compound; space group; system; theory; remark; result
Ca₃TeS₂; P3̄m1; conduction electrons; HSE06 with spin–orbit coupling; -; "absolute Seebeck coefficient S(T = 300 K) at doping level N = 1e+18 cm⁻³ -492 μV K⁻¹; absolute Seebeck coefficient S(T = 300 K) at doping level N = 1e+19 cm⁻³ -296 μV K⁻¹; absolute Seebeck coefficient S(T = 300 K) at doping level N = 1e+20 cm⁻³ -121 μV K⁻¹; absolute Seebeck coefficient S(T = 300 K) at doping level N = 1e+21 cm⁻³ -31 μV K⁻¹"
elpasolite ScKCs₂Cl₆; -; mobile holes (h⁺); r2SCAN with spin–orbit coupling; -; "absolute Seebeck coefficient S(T = 300 K) at doping level N = 1e+18 cm⁻³ 746 μV K⁻¹; absolute Seebeck coefficient S(T = 300 K) at doping level N = 1e+19 cm⁻³ 548 μV K⁻¹; absolute Seebeck coefficient S(T = 300 K) at doping level N = 1e+20 cm⁻³ 350 μV K⁻¹; absolute Seebeck coefficient S(T = 300 K) at doping level N = 1e+21 cm⁻³ 154 μV K⁻¹"
pyrite-type lead dioxide; -; conduction electrons; HSE06 with spin–orbit coupling; Its coefficient falls faster with doping than any band allows, so the sums have failed; "absolute Seebeck coefficient S(T = 300 K) at doping level N = 1e+18 cm⁻³ -2 μV K⁻¹; absolute Seebeck coefficient S(T = 300 K) at doping level N = 1e+19 cm⁻³ -16 μV K⁻¹; absolute Seebeck coefficient S(T = 300 K) at doping level N = 1e+20 cm⁻³ -21 μV K⁻¹"
MoBaON₂; C222₁; mobile holes (h⁺); HSE06 with spin–orbit coupling; -; "absolute Seebeck coefficient S(T = 300 K) at doping level N = 1e+18 cm⁻³ 588 μV K⁻¹; absolute Seebeck coefficient S(T = 300 K) at doping level N = 1e+19 cm⁻³ 395 μV K⁻¹; absolute Seebeck coefficient S(T = 300 K) at doping level N = 1e+20 cm⁻³ 235 μV K⁻¹; absolute Seebeck coefficient S(T = 300 K) at doping level N = 1e+21 cm⁻³ 141 μV K⁻¹"
LuAuSi; P-6m2; holes; HSE06 with spin–orbit coupling; -; "absolute Seebeck coefficient S(T = 300 K) at doping level N = 1e+18 cm⁻³ -9 μV K⁻¹; absolute Seebeck coefficient S(T = 300 K) at doping level N = 1e+19 cm⁻³ -9 μV K⁻¹; absolute Seebeck coefficient S(T = 300 K) at doping level N = 1e+20 cm⁻³ -6 μV K⁻¹; absolute Seebeck coefficient S(T = 300 K) at doping level N = 1e+21 cm⁻³ 0 μV K⁻¹"
B6As; R-3m; electrons; HSE06 with spin–orbit coupling; -; "absolute Seebeck coefficient S(T = 300 K) at doping level N = 1e+18 cm⁻³ -477 μV K⁻¹; absolute Seebeck coefficient S(T = 300 K) at doping level N = 1e+19 cm⁻³ -282 μV K⁻¹; absolute Seebeck coefficient S(T = 300 K) at doping level N = 1e+20 cm⁻³ -112 μV K⁻¹; absolute Seebeck coefficient S(T = 300 K) at doping level N = 1e+21 cm⁻³ -32 μV K⁻¹"
Be₂TlF₅; C2/c; mobile holes (h⁺); HSE06 with spin–orbit coupling; -; "absolute Seebeck coefficient S(T = 300 K) at doping level N = 1e+18 cm⁻³ 773 μV K⁻¹; absolute Seebeck coefficient S(T = 300 K) at doping level N = 1e+19 cm⁻³ 574 μV K⁻¹; absolute Seebeck coefficient S(T = 300 K) at doping level N = 1e+20 cm⁻³ 376 μV K⁻¹; absolute Seebeck coefficient S(T = 300 K) at doping level N = 1e+21 cm⁻³ 180 μV K⁻¹"
Ba2CaSnSe4; P2/m; holes; r2SCAN with spin–orbit coupling; -; "absolute Seebeck coefficient S(T = 300 K) at doping level N = 1e+18 cm⁻³ 527 μV K⁻¹; absolute Seebeck coefficient S(T = 300 K) at doping level N = 1e+19 cm⁻³ 334 μV K⁻¹; absolute Seebeck coefficient S(T = 300 K) at doping level N = 1e+20 cm⁻³ 179 μV K⁻¹; absolute Seebeck coefficient S(T = 300 K) at doping level N = 1e+21 cm⁻³ 86 μV K⁻¹"
silver indium selenide; R3m; mobile holes (h⁺); r2SCAN with spin–orbit coupling; The undoped crystal's own electrons and holes change the coefficient by 10 μV/K or more up to 10²⁰ per cm³ at 300 K, up to 10²¹ at 600 K and up to 10²¹ at 900 K, and the second set's often at heavier doping and lower temperature too. Those values, of which some even have their sign reversed, hang on the overlap, and on giving electrons and holes the same relaxation time. r2SCAN can close a real gap. HSE06 gives these bands no gap; "absolute Seebeck coefficient S(T = 300 K) at doping level N = 1e+18 cm⁻³ -32 μV K⁻¹; absolute Seebeck coefficient S(T = 300 K) at doping level N = 1e+19 cm⁻³ -31 μV K⁻¹; absolute Seebeck coefficient S(T = 300 K) at doping level N = 1e+20 cm⁻³ -21 μV K⁻¹; absolute Seebeck coefficient S(T = 300 K) at doping level N = 1e+21 cm⁻³ 41 μV K⁻¹"
copper thiophosphate; I4̄2m; mobile holes (h⁺); HSE06 with spin–orbit coupling; -; "absolute Seebeck coefficient S(T = 300 K) at doping level N = 1e+18 cm⁻³ 593 μV K⁻¹; absolute Seebeck coefficient S(T = 300 K) at doping level N = 1e+19 cm⁻³ 399 μV K⁻¹; absolute Seebeck coefficient S(T = 300 K) at doping level N = 1e+20 cm⁻³ 232 μV K⁻¹; absolute Seebeck coefficient S(T = 300 K) at doping level N = 1e+21 cm⁻³ 117 μV K⁻¹"
P₂TeSe₆; R3; conduction electrons; r2SCAN with spin–orbit coupling; The undoped crystal's own electrons and holes change the coefficient by 10 μV/K or more up to 10¹⁸ per cm³ at 900 K, and the second set's often at heavier doping and lower temperature too. Those values hang on the gap, and on giving electrons and holes the same relaxation time. r2SCAN usually makes a gap too narrow. HSE06 gives these bands a gap of 1.58 eV; "absolute Seebeck coefficient S(T = 300 K) at doping level N = 1e+18 cm⁻³ -606 μV K⁻¹; absolute Seebeck coefficient S(T = 300 K) at doping level N = 1e+19 cm⁻³ -408 μV K⁻¹; absolute Seebeck coefficient S(T = 300 K) at doping level N = 1e+20 cm⁻³ -219 μV K⁻¹; absolute Seebeck coefficient S(T = 300 K) at doping level N = 1e+21 cm⁻³ -62 μV K⁻¹"
InLaTeO₆; P3̄1c; mobile holes (h⁺); r2SCAN with spin–orbit coupling; The holes are so heavy that they may hop rather than move in bands, which the calculation assumes; "absolute Seebeck coefficient S(T = 300 K) at doping level N = 1e+18 cm⁻³ 775 μV K⁻¹; absolute Seebeck coefficient S(T = 300 K) at doping level N = 1e+19 cm⁻³ 576 μV K⁻¹; absolute Seebeck coefficient S(T = 300 K) at doping level N = 1e+20 cm⁻³ 378 μV K⁻¹; absolute Seebeck coefficient S(T = 300 K) at doping level N = 1e+21 cm⁻³ 183 μV K⁻¹"
hafnium trisulfide; P2₁/m; conduction electrons; r2SCAN with spin–orbit coupling; -; "absolute Seebeck coefficient S(T = 300 K) at doping level N = 1e+18 cm⁻³ -524 μV K⁻¹; absolute Seebeck coefficient S(T = 300 K) at doping level N = 1e+19 cm⁻³ -327 μV K⁻¹; absolute Seebeck coefficient S(T = 300 K) at doping level N = 1e+20 cm⁻³ -139 μV K⁻¹; absolute Seebeck coefficient S(T = 300 K) at doping level N = 1e+21 cm⁻³ -49 μV K⁻¹"
SrSn2As2; R-3m; holes; r2SCAN with spin–orbit coupling; The undoped crystal's own electrons and holes change the coefficient by 10 μV/K or more up to 10¹⁹ per cm³ at 300 K, up to 10²⁰ at 600 K and up to 10²⁰ at 900 K, and the second set's often at heavier doping and lower temperature too. Those values, of which some even have their sign reversed, hang on the gap, and on giving electrons and holes the same relaxation time. r2SCAN usually makes a gap too narrow. HSE06 gives these bands a gap of 0.03 eV; "absolute Seebeck coefficient S(T = 300 K) at doping level N = 1e+18 cm⁻³ -74 μV K⁻¹; absolute Seebeck coefficient S(T = 300 K) at doping level N = 1e+19 cm⁻³ 110 μV K⁻¹; absolute Seebeck coefficient S(T = 300 K) at doping level N = 1e+20 cm⁻³ 84 μV K⁻¹"
rock-salt rubidium chloride; -; conduction electrons; HSE06 with spin–orbit coupling; -; "absolute Seebeck coefficient S(T = 300 K) at doping level N = 1e+18 cm⁻³ -383 μV K⁻¹; absolute Seebeck coefficient S(T = 300 K) at doping level N = 1e+19 cm⁻³ -194 μV K⁻¹; absolute Seebeck coefficient S(T = 300 K) at doping level N = 1e+20 cm⁻³ -59 μV K⁻¹"
Nb₂Mg₃O₈; C2/m; mobile holes (h⁺); r2SCAN with spin–orbit coupling; -; "absolute Seebeck coefficient S(T = 300 K) at doping level N = 1e+18 cm⁻³ 754 μV K⁻¹; absolute Seebeck coefficient S(T = 300 K) at doping level N = 1e+19 cm⁻³ 556 μV K⁻¹; absolute Seebeck coefficient S(T = 300 K) at doping level N = 1e+20 cm⁻³ 358 μV K⁻¹; absolute Seebeck coefficient S(T = 300 K) at doping level N = 1e+21 cm⁻³ 165 μV K⁻¹"